Computed values

[r2SCAN+rVV10] Ga4GeSb2Se (space group I-42m, #121), evaluated at temperature T = 300 K: single-grain lattice thermal conductivity κ_l (a axis, 100 nm grain) = 5.2 W/(m·K), phonon thermal conductivity in the b direction inside one 100 nm grain = 5.2 W/(m·K), κ_L along c in a single 100 nm grain = 4.2 W/(m·K)
[r2SCAN+U] Ti2V4O9 (space group P-3c1, #165), evaluated at temperature T = 300 K: third-order force as a percentage of the second-order force for classical thermal displacements = 16, four-phonon share of heat-carrying phonon scattering in per cent = 3, coherence contribution to lattice thermal conductivity in percent = 4
[r2SCAN meta-GGA] LiCoAs (space group P4/nmm, #129): formation energy = -0.47 eV per atom
[r2SCAN meta-GGA] Li (space group Fm-3m, #225): EPC constant λ = 0.37, T_c = 0.16 K, anisotropic T_c = 0.17 K, Tc (McMillan) = 0.20 K, Allen–Dynes T_c = 0.20 K, Δ_SC = 0.024 meV; vs measured: Li (phase not stated): electron–phonon coupling constant = 0.41 (empirical, from tunnelling, Tc and specific heat), superconducting temperature = 0.0004 K (ambient pressure)
[r2SCAN meta-GGA] Y4Al4O11 (space group P1, #1): highest polar LO phonon frequency = 747 cm^-1
[r2SCAN meta-GGA] BaNbO2N (space group P4mm): highest polar LO phonon frequency = 922 cm^-1
[r2SCAN meta-GGA] Sc2C (space group P-3m1): net magnetization = 0.00 μB per atom
[r2SCAN meta-GGA] Tb(SeO3)Cl (space group Pnma): root-mean-square displacement of Tb along one axis at 0 K = 0.034 angstrom, root-mean-square displacement of Se along one axis at 0 K = 0.041 angstrom, root-mean-square displacement of Cl along one axis at 0 K = 0.066 angstrom, root-mean-square displacement of O along one axis at 0 K = 0.066 angstrom